reaction Ru(C2H5)Cp(CO)2* → Ru(cyclo[CCHCHCHCH])(C2H5)(CO)2* + H* on Ru(0001) precovered with 3.1 C2H5 per nm², 1.59 nm² cell
functional: harmonic transition-state theory on RPBE//rev-vdW-DF2
remark: may be too fast, as any rise to the separated fragments isn't counted; the reactant is unbound in this method, so this means little
base-10 logarithm of the forward reaction rate constant in s⁻¹ at 200 °C: 4.4
base-10 logarithm of the forward reaction rate constant in s⁻¹ at 300 °C: 5.8
base-10 logarithm of the forward reaction rate constant in s⁻¹ at 400 °C: 6.9

the reaction MoI2* → MoI* + I* on Mo(110)
functional: harmonic transition-state theory on rev-vdW-DF2
remark: this method missed its lab check on barriers; a bond is so stretched that an adsorbate may be little more than its pieces
base-10 logarithm of the forward reaction rate constant in s⁻¹ at 200 °C: 7.6
base-10 logarithm of the forward reaction rate constant in s⁻¹ at 300 °C: 8.4
base-10 logarithm of the forward reaction rate constant in s⁻¹ at 400 °C: 8.9